Computed values

With HSE06, we obtain for the Nb_Zr–Sc_Zr complex in monoclinic ZrO2 (most stable geometry for each charge state) (remark: the pair may not be bound; not checked against measurements) a relaxation volume for q = -2, EF at the VBM of 1.0 Å3 and a relaxation volume ΔV_rel of the -2 charge state, Fermi energy at the conduction band edge of 2.2 Å3.
With r2SCAN, we obtain for the Hf_Al–Hf_Al complex in wurtzite AlN (most stable geometry for each charge state) (remark: the spin is unsure; not checked against measurements) a relaxation volume ΔV_rel of the 0 charge state of 17.7 Å3, a formation energy sensitivity to equibiaxial tensile strain in the (001) plane for the defect with charge 0, ∂E_form/∂ε of -460 meV/%, a strain derivative of the defect formation energy for uniaxial stress along [100] (tensile strain positive), charge state 0, minimum over defect orientations of -188 meV/% and a dE_f/dε for uniaxial stress ∥ [100] (ε > 0 in tension, q = 0, max. over orientations) of -115 meV/%.
With r2SCAN, we obtain for O on N's site next to Si on B's site in BN [F-43m] (in its lowest form at each charge) (remark: not checked against measurements) a relaxation volume ΔV_rel of the 0 charge state of 9.2 Å3, a lower bound over defect orientations of the formation energy change per unit tensile biaxial strain in the (001) plane, defect charge 0 of -470 meV/%, a maximum dE_f/dε over defect orientations for biaxial tensile strain in the (001) plane, charge state 0 of -121 meV/%, a strain derivative of the defect formation energy for uniaxial stress along [110] (tensile strain positive), charge state 0, minimum over defect orientations of -308 meV/% and a dE_f/dε for uniaxial stress ∥ [110] (ε > 0 in tension, q = 0, max. over orientations) of 8 meV/%.
Calculations on the In_Ge–V_Ge complex in diamond-cubic Ge (most stable geometry for each charge state) with r2SCAN yield a relaxation volume for q = -2, EF at the VBM of -14.4 Å3, a relaxation volume ΔV_rel of the -2 charge state, Fermi energy at the conduction band edge of -29.3 Å3, a min. slope of formation energy vs. (001) biaxial tensile strain across orientational variants of the defect, q = -2, EF = VBM of 64 meV/%, a largest (most positive) strain derivative of the formation energy among defect orientations, (001) biaxial tension, charge state -2, Fermi level at the valence band maximum of 94 meV/%, a rate of change of the formation energy with uniaxial-stress tensile strain along [110], q = -2, Fermi energy at the valence band edge, lowest value over orientations of -50 meV/% and a max ∂E_form/∂ε for [110] uniaxial stress, tension positive, maximum taken over orientations, charge state q = -2, εF = VBM of 112 meV/%.
Calculations on the Ba_Hf–S_O complex in m-HfO2 (most stable geometry for each charge state) with HSE06 (remark: not checked against measurements) yield a relaxation volume for q = +2, EF at the VBM of 20.1 Å3, a relaxation volume ΔV_rel of the +2 charge state, Fermi energy at the conduction band edge of 20.3 Å3, a strain derivative of the defect formation energy, dE_f/dε, for biaxial tension in the (001) plane, q = +2, EF at the VBM of -431 meV/% and a formation energy strain slope, uniaxial tension ∥ [100], q = +2, EF − E_VBM = 0 of -115 meV/%.
Calculations on the Cl_O–N_O complex in cubic Cu2O [Pn-3m, no. 224] (most stable geometry for each charge state) with DD-r²SCAN (remark: not checked against measurements) yield a relaxation volume for q = +1, EF at the VBM of 12.5 Å3 and a relaxation volume ΔV_rel of the +1 charge state, Fermi energy at the conduction band edge of 15.8 Å3.
With HSE06, we obtain for the B_Ga–Mn_Ga complex in wurtzite GaN [P63mc, no. 186] (most stable geometry for each charge state) (remark: not checked against measurements) a relaxation volume for q = -1, EF at the VBM of -9.2 Å3, a relaxation volume ΔV_rel of the -1 charge state, Fermi energy at the conduction band edge of -15.3 Å3, a strain derivative of the defect formation energy, dE_f/dε, for biaxial tension in the (001) plane, q = -1, EF at the VBM of 187 meV/%, a rate of change of the formation energy with uniaxial-stress tensile strain along [100], q = -1, Fermi energy at the valence band edge, lowest value over orientations of 41 meV/% and a max ∂E_form/∂ε for [100] uniaxial stress, tension positive, maximum taken over orientations, charge state q = -1, εF = VBM of 77 meV/%.
Calculations on the Y_Al–Zr_Al complex in alpha-Al2O3 [R-3c, no. 167] (most stable geometry for each charge state) with r2SCAN (remark: not checked against measurements) yield a relaxation volume for q = -1, EF at the VBM of 29.3 Å3 and a relaxation volume ΔV_rel of the -1 charge state, Fermi energy at the conduction band edge of 21.4 Å3.